## amorphous Hf2Si2O5N2, reaction Si-O + HBr → Si-Br + H-O of one molecule with one Si-O bond, at one 1.67 Å bond picked as typical, with the attacked Si bonded to 2 O and 2 N, and the leaving O to 2 Si at an angle of 129° to the bond
r²SCAN+rVV10 results
remark: barely checked against measurements; a learned potential made the glass; other bonds change too; probably about 0.2 eV too low, to judge by coupled cluster on molecules; the search is unsure in glasses with a metal; the highest of 2 saddles; includes the molecule's move from another atom, where it may react more easily
reaction barrier measured from the molecule's most stable state beside the bond: 0.12 eV

## H-covered Ge(100)-(2×1) at 1 ML (one H per dimer atom), reaction Ge-H* + SiH2(NEt2)2 → Ge-SiH2(NEt2)* + HNEt2 (ligand exchange on a hydrogen-ended surface), surface supercell of 1.28 nm²
rev-vdW-DF2//r²SCAN+rVV10 results
remark: not checked against measurements; a lower path may exist
activation energy from the adsorbed state: 0.51 eV
E_TS − E(separated reactants): -0.07 eV
backward barrier from the adsorbed products: 0.30 eV
overall reaction barrier, maximum energy rise from any state to a subsequent state, including product desorption: 0.51 eV

## Si(100)-2×1 with the dangling bond of every dimer atom saturated by one F, etch step CF3(g) → CF3 (on the site's neighbour Si), with none of the surface's bonds parted (the first reaction of CF3• near the Si-Si back bond of (*Si)2(*SiF)SiF), in-plane cell area of 1.18 nm²
HSE06-D3(BJ)//r²SCAN+rVV10 with a CCSD(T) cluster correction results
remark: this method missed its lab check on barriers; another bond may react more easily; semilocal DFT tends to lower or remove radicals' barriers
activation energy from the adsorbed state: 0.56 eV
energy of the transition state with respect to the infinitely separated reactants: 0.38 eV
reverse barrier: 0.33 eV
E_a,overall (largest value of later-state energy minus earlier-state energy): 0.56 eV

## a-Al₃O₃N, reaction Al-N + NH3 → Al-NH2 + H-N of one molecule with one Al-N bond, one representative site: d(Al–N) = 1.92 Å, attacked Al neighbors 2 O + 2 N, leaving N neighbors 4 Al, ∠Al–N–Al = 100°, 101°, 113° from this bond
rev-vdW-DF2 on r²SCAN+rVV10 geometries results
remark: barely checked against measurements; a learned potential made the glass; other bonds change too; probably about 0.2 eV too low, to judge by coupled cluster on molecules; the search is unsure in glasses with a metal; includes the molecule's move from another atom, where it may react more easily
reaction barrier measured from the molecule's most stable state beside the bond: 2.01 eV

## H-covered InN(000-1), reaction Ga(CH3)3(g) + H* → Ga(CH3)2* + CH4(g) (exchange with a surface group; the molecule's C atom bonds to the surface group's H atom, and the rest of the molecule stays on the surface) at a surface N atom, H on three top atoms in four, 1.30 nm² cell
RPBE//r²SCAN+rVV10 results
remark: not checked against measurements
activation energy from the adsorbed state: 1.45 eV
E_TS − E(separated reactants): 0.95 eV
backward barrier from the adsorbed products: 1.03 eV

## clean AlN(10-10), reaction Al(CH3)3(g) → Al(CH3)2* + CH3* (dissociative adsorption; Al(CH3)2 goes to the N atom and CH3 to the Al atom) at two top atoms that face each other across a trough (bare Al and bare N), 1.23 nm² cell
ωB97M-V//r²SCAN+rVV10 results
remark: r2SCAN+rVV10 missed its lab check on barriers; the saddle may be that of another motion
activation energy from the adsorbed state: 0.39 eV
E_TS − E(separated reactants): -2.67 eV
reverse barrier: 0.73 eV

## a-GeSe, reaction Ge-Ge + H2 → Ge-H + H-Ge of one molecule with one Ge-Ge bond, scission of a representative 2.55 Å Ge–Ge bond, attacked end attached to 2 Se and 2 Ge, leaving end to 3 Se and 1 Ge at 105°, 115° and 132° relative to the scissile bond
r²SCAN+rVV10 results
remark: barely checked against measurements; a learned potential made the glass; other bonds change too; probably about 0.2 eV too low, to judge by coupled cluster on molecules; a higher saddle may lie on the way
reaction barrier measured from the molecule's most stable state beside the bond: 1.10 eV

## bare (100) surface of Si₀.₅Ge₀.₅, p(2×2) reconstructed with tilted dimers, etch step CHF3(g) → CHF2 (on 1 Ge) + F (on 1 Si) (CHF3 breaking its C-F bond), in-plane cell area of 1.22 nm²
r²SCAN+rVV10 results
remark: not checked against measurements; one random arrangement of the alloy
activation energy from the adsorbed state: 0.53 eV
energy of the transition state with respect to the infinitely separated reactants: 0.27 eV
reverse barrier: 2.48 eV
E_a,overall (largest value of later-state energy minus earlier-state energy): 0.53 eV